{"formula": "(Al + Ta)-doped rutile TiO2 (8-f.u. cell, Ti sites substituted with 1 Al and 1 Ta)", "case": "lowest-energy site configuration examined, film of (110) orientation biaxially strained to +2%, P1 space group, axes as in ideal rutile with b ≥ a", "xc": "DFT-LDA", "remark": "not checked against measurements; for one orientation of the dopants; the cell is polar, so this may be a frozen ferroelectric's response; undoped rutile TiO2 comes out much too soft; includes local shifts around the defects", "ionic polarization from formal charges [μC/cm²]": 12.2}
{"formula": "Ti-site-substituted SrTiO3 in the perovskite structure (1 Hf per 4 f.u.)", "case": "(110) epilayer with 0% biaxial strain, sp. gr. P1, pseudocubic a ≤ b", "xc": "DFT-LDA", "remark": "not checked against measurements; for one orientation of the dopants; the cell is polar, so this may be a frozen ferroelectric's response; omits the quantum motion that keeps real SrTiO3 non-polar; includes local shifts around the defects", "ionic polarization from formal charges [μC/cm²]": 9.3}
{"formula": "CaTiO3 in its perovskite form", "case": "(110) film clamped to the lattice of SrRuO3, space group Pna21, pseudocubic axes a ≤ b", "xc": "DFT-LDA", "remark": "not checked against measurements; the cell is polar, so this may be a frozen ferroelectric's response", "ionic polarization from formal charges [μC/cm²]": 14.7}
{"formula": "rutile TiO2 supercell (8 formula units) with 3 Hf substituting for Ti", "case": "single SQS, zero stress, space group Imm2, ideal rutile axes with a ≤ b", "xc": "DFT (PBEsol)", "remark": "not checked against measurements; the cell is polar, so this may be a frozen ferroelectric's response; undoped rutile TiO2 comes out much too soft; includes local shifts around the defects", "ionic polarization from formal charges [μC/cm²]": 15.2}
{"formula": "BaTiO3 in its perovskite form", "case": "(001) thin film with in-plane lattice fixed to that of SrVO3, P4mm structure, pseudocubic frame with a ≤ b", "xc": "r2SCAN+rVV10", "remark": "not checked against measurements; the cell is polar, so this may be a frozen ferroelectric's response", "ionic polarization from formal charges [μC/cm²]": 44.0}
{"formula": "rutile TiO2 supercell (16 formula units) containing 1 oxygen vacancy and 2 Al substituting for Ti", "case": "most stable configuration found, (101)-oriented film at 50% of the strain needed to lattice-match IrO2, P1 symmetry, axes of the ideal rutile cell", "xc": "DFT (PBEsol)", "remark": "not checked against measurements; the rutile cell can't hold a distortion that may lower it; functionals give different space groups; for one orientation of the dopants; the cell is polar, so this may be a frozen ferroelectric's response; undoped rutile TiO2 comes out much too soft; includes local shifts around the defects", "ionic polarization from formal charges [μC/cm²]": 9.6}
{"formula": "anatase-type TiO2 doped with 1 Ti-site Y and 1 O-site F per 8 formula units", "case": "stress-free P1 structure, lowest-energy arrangement identified, parent anatase axes, a ≤ b", "xc": "DFT (PBEsol)", "remark": "not checked against measurements; functionals give different space groups; the cell is polar, so this may be a frozen ferroelectric's response; includes local shifts around the defects", "ionic polarization from formal charges [μC/cm²]": 5.2}
{"formula": "Ti-site-substituted BaTiO3 in the perovskite structure (4 Hf per 8 f.u.)", "case": "disorder modeled by one SQS, zero external stress, Cc space group, a ≤ b ≤ c in pseudocubic notation", "xc": "r2SCAN+rVV10", "remark": "not checked against measurements; the cell is polar, so this may be a frozen ferroelectric's response; includes local shifts around the defects", "ionic polarization from formal charges [μC/cm²]": 10.4}
{"formula": "rutile TiO2 with 1 La for Ti and 1 F for O in 8 formula units", "case": "lowest arrangement found, stress-free, space group P1, the ideal rutile cell's axes a ≤ b", "xc": "DFT (PBEsol)", "remark": "not checked against measurements; the rutile cell is partly reconstructed; the cell is polar, so this may be a frozen ferroelectric's response; undoped rutile TiO2 comes out much too soft; includes local shifts around the defects", "ionic polarization from formal charges [μC/cm²]": 4.6}
{"formula": "rutile TiO2–GeO2 with (001) superlattice ordering", "case": "period of 3 + 1 cation planes, relaxed to zero stress, Amm2 symmetry, axes referred to ideal rutile with a ≤ b", "xc": "DFT-LDA", "remark": "not checked against measurements; the cell is polar, so this may be a frozen ferroelectric's response; undoped rutile TiO2 comes out much too soft", "ionic polarization from formal charges [μC/cm²]": 14.2}
{"formula": "Ti-site-substituted BaTiO3 in the perovskite structure (2 Hf per 8 f.u.)", "case": "single SQS, zero stress, space group Cm, pseudocubic a ≤ b ≤ c", "xc": "DFT-LDA", "remark": "not checked against measurements; the cell is polar, so this may be a frozen ferroelectric's response; includes local shifts around the defects", "ionic polarization from formal charges [μC/cm²]": 18.7}
{"formula": "SrTiO3–LaScO3 perovskite superlattice with (111) orientation", "case": "cation planes per layer: 2 and 2 alternating, stress: 0, space group: P1, axes: pseudocubic, a ≤ b ≤ c", "xc": "DFT-LDA", "remark": "not checked against measurements; the cell is polar, so this may be a frozen ferroelectric's response; omits the quantum motion that keeps real SrTiO3 non-polar", "ionic polarization from formal charges [μC/cm²]": 4.7}
{"formula": "(Mg + Sb)-doped rutile TiO2 (8-f.u. cell, Ti sites substituted with 1 Mg and 2 Sb)", "case": "most stable arrangement identified, unstressed, Imm2 (No. 44), ideal rutile frame with a ≤ b", "xc": "DFT-LDA", "remark": "not checked against measurements; the cell is polar, so this may be a frozen ferroelectric's response; undoped rutile TiO2 comes out much too soft; includes local shifts around the defects", "ionic polarization from formal charges [μC/cm²]": 5.0}
{"formula": "Sr-site-substituted SrTiO3 in the perovskite structure (4 Ba per 8 f.u.)", "case": "one quasi-random cell, (001) film at 0% biaxial strain, space group Cc, pseudocubic axes a ≤ b", "xc": "r2SCAN+rVV10", "remark": "not checked against measurements; for one orientation of the dopants; the cell is polar, so this may be a frozen ferroelectric's response; omits the quantum motion that keeps real SrTiO3 non-polar; includes local shifts around the defects", "ionic polarization from formal charges [μC/cm²]": 18.1}
{"formula": "Bi/Li-substituted SrTiO3 in the perovskite structure (1 Sr-site Bi and 1 Sr-site Li per 4 f.u.)", "case": "most stable configuration found, stress-free, Pm symmetry, pseudocubic setting (a ≤ b ≤ c)", "xc": "DFT-LDA", "remark": "not checked against measurements; the cell is polar, so this may be a frozen ferroelectric's response; omits the quantum motion that keeps real SrTiO3 non-polar; includes local shifts around the defects", "ionic polarization from formal charges [μC/cm²]": 40.0}
{"formula": "rutile TiO2 supercell (8 formula units) with 1 Zr substituting for Ti", "case": "(101) epi layer, fully strained to SnO2, sp. gr. P1, a, b, c directions of the ideal rutile cell", "xc": "DFT-LDA", "remark": "not checked against measurements; for one orientation of the dopants; the cell is polar, so this may be a frozen ferroelectric's response; undoped rutile TiO2 comes out much too soft; includes local shifts around the defects", "ionic polarization from formal charges [μC/cm²]": 5.7}